We ran r2SCAN+rVV10 on the reaction Zr-O + H2O → Zr-OH + H-O of one molecule with one Zr-O bond in ZrO2 in non-crystalline form (local geometry of one site selected for a low transition state: Zr–O 2.01 Å, Zr–O–Zr 150°, 7 O nearest neighbours at the attacked Zr, 2 Zr at the leaving O) (remark: a learned potential made the glass; other bonds change too) and found that its zero-point correction to the energy of the molecule beside the bond before it reacts (relative to the free gas and the empty glass) is 0.09 eV.

When the reaction Si-O + H2O → Si-OH + H-O of one molecule with one Si-O bond in SiO2 glass with six Si atoms per OH group (represented by Si36O75H6) (for one representative 1.61 Å Si–O bond, attacked Si coordinated by 4 O, leaving O by 2 Si, Si–O–Si angle 171°) is calculated with r2SCAN+rVV10 (remark: the glass is a bond-switching model), the zero-point correction to the energy of the molecule beside the bond before it reacts (relative to the free gas and the empty glass) is 0.12 eV and the zero-point correction to the reaction energy (from the free gas and the empty glass) is 0.09 eV.

When the reaction Si-N + HBr → Si-Br + H-N of one molecule with one Si-N bond in Si2N2O in non-crystalline form (attack on Si bonded to 1 O and 3 N, at one 1.72 Å bond chosen for a low-energy TS, the leaving N linking 3 Si with angles of 87° and 122° to that bond) is calculated with r2SCAN+rVV10 (remark: a learned potential made the glass), the zero-point correction to the energy of the molecule beside the bond before it reacts (relative to the free gas and the empty glass) is 0.08 eV.

When the reaction Si-CH3 + HF → Si-F + CH4 of one molecule with one Si-CH3 bond in Si27C18O45H54 supercell representing low-k OSG (SiCOH) with 2 terminal methyls per 3 Si (one site picked for a low-lying TS, d(Si–C) = 1.83 Å, attacked Si bound to 3 O + 1 C, leaving C to 3 H + 1 Si, ∠Si–C–X = 109°, 110°, 113°) is calculated with r2SCAN+rVV10 (remark: the glass is a bond-switching model), the zero-point correction to the energy of the molecule beside the bond before it reacts (relative to the free gas and the empty glass) is 0.08 eV, the zero-point correction to the transition-state energy (relative to the free gas and the empty glass) is -0.02 eV and the zero-point correction to the reaction energy (from the free gas and the empty glass, with the by-product removed to the gas) is 0.04 eV.

When the reaction Si-N + NH3 → Si-NH2 + H-N of one molecule with one Si-N bond in hydrogenated amorphous silicon carbonitride (SiCN:H) with 39% H (modelled as Si36N22C28H54) (at one 1.77 Å bond picked for a low transition state, with the attacked Si bonded to 2 N and 2 C, and the leaving N to 1 H and 2 Si at angles of 116° and 118° to the bond) is calculated with r2SCAN+rVV10 (remark: the glass is a bond-switching model), the zero-point correction to the energy of the molecule beside the bond before it reacts (relative to the free gas and the empty glass) is 0.04 eV, the zero-point correction to the transition-state energy (relative to the free gas and the empty glass) is 0.01 eV and the zero-point correction to the reaction energy (from the free gas and the empty glass) is 0.13 eV.

We ran r2SCAN+rVV10 on the reaction Si-N + NH3 → Si-NH2 + H-N of one molecule with one Si-N bond in Hf2Si2O5N2 in non-crystalline form (one representative bond, length 1.69 Å, reacting Si center with 2 O and 2 N neighbors, departing N with 3 Si at 120° and 151° relative to the bond) (remark: a learned potential made the glass; other bonds change too) and found that its zero-point correction to the energy of the molecule beside the bond before it reacts (relative to the free gas and the empty glass) is 0.11 eV.

When the reaction Si-O + H2O → Si-OH + H-O of one molecule with one Si-O bond in B-doped silica glass with B/Si = 4/15 (simulated as Si30B8O72) (at one 1.63 Å bond picked for a low transition state and for a low product, with the attacked Si bonded to 4 O, and the leaving O to 1 B and 1 Si at an angle of 137° to the bond) is calculated with r2SCAN+rVV10 (remark: the glass is a bond-switching model), the zero-point correction to the energy of the molecule beside the bond before it reacts (relative to the free gas and the empty glass) is 0.09 eV, the zero-point correction to the transition-state energy (relative to the free gas and the empty glass) is 0.03 eV and the zero-point correction to the reaction energy (from the free gas and the empty glass) is 0.13 eV.

We ran r2SCAN+rVV10 on the reaction Na-O + H2O → Na-OH + H-O of one molecule with one Na-O bond in Na2Si2O5 in non-crystalline form (single typical site, bond length 2.33 Å, first shell of target Na: 5 O, of leaving O: 1 Si and 3 Na, angles to the bond at O: 94°, 101°, 113°) (remark: a learned potential made the glass; other bonds change too) and found that its zero-point correction to the energy of the molecule beside the bond before it reacts (relative to the free gas and the empty glass) is 0.11 eV.

We ran r2SCAN+rVV10 on the reaction B-C + H2 → B-H + H-C of one molecule with one B-C bond in a-SiBCN (8 at.% H, Si28B24N54C8H10 supercell) (attack at B bearing 1 N and 2 C, at one 1.72 Å bond selected for a low-energy TS, leaving C attached to 4 B with its other bonds at 87°, 109° and 119° to this one) (remark: the glass is a bond-switching model; this glass's gap and easiest reactions may be those of defects) and found that its zero-point correction to the energy of the molecule beside the bond before it reacts (relative to the free gas and the empty glass) is 0.04 eV and its zero-point correction to the reaction energy (from the free gas and the empty glass) is 0.28 eV.

We ran r2SCAN+rVV10 on the reaction Si-H + HF → Si-F + H2 of one molecule with one Si-H bond in hydrogenated amorphous silicon carbon nitride (SiCN:H) with 21 at.% H (model composition Si46N32C26H28) (at one 1.47 Å Si–H bond selected for a low transition-state energy, attacked Si coordinated by 1 H, 2 N and 1 C, leaving H by 1 Si) (remark: the glass is a bond-switching model; this glass's gap and easiest reactions may be those of defects) and found that its zero-point correction to the energy of the molecule beside the bond before it reacts (relative to the free gas and the empty glass) is 0.07 eV and its zero-point correction to the reaction energy (from the free gas and the empty glass, with the by-product removed to the gas) is -0.15 eV.

We ran r2SCAN+rVV10 on the reaction Si-F + H2 → Si-H + HF of one molecule with one Si-F bond in amorphous fluorinated silicon oxide (SiOF) with 7 at.% fluorine (simulation cell Si36F8O68) (one 1.59 Å bond selected for low TS energy, d(Si–F) = 1.59 Å and d(Si–O) = 1.61, 1.61, 1.61 Å at the attacked Si, leaving F bonded to 1 Si) (remark: the glass is a bond-switching model) and found that its zero-point correction to the energy of the molecule beside the bond before it reacts (relative to the free gas and the empty glass) is 0.05 eV, its zero-point correction to the transition-state energy (relative to the free gas and the empty glass) is 0.12 eV and its zero-point correction to the reaction energy (from the free gas and the empty glass, with the by-product removed to the gas) is 0.14 eV.

When the reaction Si-H + HF → Si-F + H2 of one molecule with one Si-H bond in hydrogenated amorphous silicon nitride (SiN:H) with 20% H (modelled as Si44N62H26) (at one 1.48 Å bond picked for a low transition state, with the attacked Si bonded to H at 1.48, N at 1.71, N at 1.76 and N at 1.79 Å, and the leaving H to 1 Si) is calculated with r2SCAN+rVV10 (remark: the glass is a bond-switching model), the zero-point correction to the energy of the molecule beside the bond before it reacts (relative to the free gas and the empty glass) is 0.05 eV and the zero-point correction to the reaction energy (from the free gas and the empty glass, with the by-product removed to the gas) is -0.15 eV.

We ran r2SCAN+rVV10 on the reaction P-O + H2O → P-OH + H-O of one molecule with one P-O bond in phosphosilicate glass (PSG) with P:Si = 1:8 (Si32P4O74 model) (at one 1.58 Å bond picked for a low transition state and for a low product, with the attacked P bonded to 4 O, and the leaving O to 1 P and 1 Si at an angle of 147° to the bond) (remark: the glass is a bond-switching model) and found that its zero-point correction to the energy of the molecule beside the bond before it reacts (relative to the free gas and the empty glass) is 0.11 eV.

When the reaction Si-Si + HF → Si-F + H-Si of one molecule with one Si-Si bond in hydrogenated a-SiC containing 42 atom % H (Si40C44H60 supercell) (cleaving one typical 2.48 Å bond, attacked Si center with 3 C and 1 Si ligands, leaving Si with 3 C and 1 Si, angles to the bond at the leaving atom 99°, 107° and 110°) is calculated with r2SCAN+rVV10 (remark: the glass is a bond-switching model), the zero-point correction to the energy of the molecule beside the bond before it reacts (relative to the free gas and the empty glass) is 0.06 eV and the zero-point correction to the reaction energy (from the free gas and the empty glass) is 0.11 eV.

We ran r2SCAN+rVV10 on the reaction Si-O + NH3 → Si-NH2 + H-O of one molecule with one Si-O bond in amorphous Al2SiO5 (at one 1.66 Å bond picked as typical, with the attacked Si bonded to 4 O, and the leaving O to 1 Si and 2 Al at angles of 106° and 116° to the bond) (remark: a learned potential made the glass; other bonds change too) and found that its zero-point correction to the energy of the molecule beside the bond before it reacts (relative to the free gas and the empty glass) is 0.19 eV.

We ran r2SCAN+rVV10 on the reaction Mg-O + H2O → Mg-OH + H-O of one molecule with one Mg-O bond in MgAl2O4 in non-crystalline form (one reaction site selected for a low transition state, bond length 2.27 Å, 5 O on the attacked Mg, 2 Al and 2 Mg on the leaving O, angles to that bond at O of 86°, 89° and 127°) (remark: a learned potential made the glass; other bonds change too) and found that its zero-point correction to the energy of the molecule beside the bond before it reacts (relative to the free gas and the empty glass) is 0.11 eV and its zero-point correction to the reaction energy (from the free gas and the empty glass) is 0.14 eV.

We ran r2SCAN+rVV10 on the reaction Si-Si + HF → Si-F + H-Si of one molecule with one Si-Si bond in Si44O66 model of amorphous SiOₓ with x = 1.5 (cleaving one typical 2.32 Å bond, attacked Si center with 3 O and 1 Si ligands, leaving Si with 2 O and 2 Si, angles to the bond at the leaving atom 97°, 109° and 130°) (remark: the glass is a bond-switching model) and found that its zero-point correction to the energy of the molecule beside the bond before it reacts (relative to the free gas and the empty glass) is 0.08 eV and its zero-point correction to the reaction energy (from the free gas and the empty glass) is 0.09 eV.

We ran r2SCAN+rVV10 on the reaction Si-N + H2O → Si-OH + H-N of one molecule with one Si-N bond in amorphous Si4O5N2 (at one 1.75 Å bond picked for a low transition state, with the attacked Si bonded to 2 O and 2 N, and the leaving N to 3 Si at angles of 115° and 129° to the bond) (remark: a learned potential made the glass) and found that its zero-point correction to the energy of the molecule beside the bond before it reacts (relative to the free gas and the empty glass) is 0.12 eV.

We ran r2SCAN+rVV10 on the reaction Si-C + H2 → Si-H + H-C of one molecule with one Si-C bond in a-SiOCN (11 at.% H, Si40O40N18C10H14 supercell) (at one 1.98 Å bond picked for a low transition state, with the attacked Si bonded to 2 O, 1 N and 1 C, and the leaving C to 2 H and 2 Si at angles of 97°, 109° and 140° to the bond) (remark: the glass is a bond-switching model) and found that its zero-point correction to the energy of the molecule beside the bond before it reacts (relative to the free gas and the empty glass) is 0.08 eV and its zero-point correction to the reaction energy (from the free gas and the empty glass) is 0.28 eV.

We ran r2SCAN+rVV10 on the reaction Sr-O + H2O → Sr-OH + H-O of one molecule with one Sr-O bond in SrTiO3 in non-crystalline form (single typical site, bond length 2.59 Å, first shell of target Sr: 7 O, of leaving O: 1 Ti and 3 Sr, angles to the bond at O: 106°, 110°, 118°) (remark: a learned potential made the glass; other bonds change too) and found that its zero-point correction to the energy of the molecule beside the bond before it reacts (relative to the free gas and the empty glass) is 0.11 eV.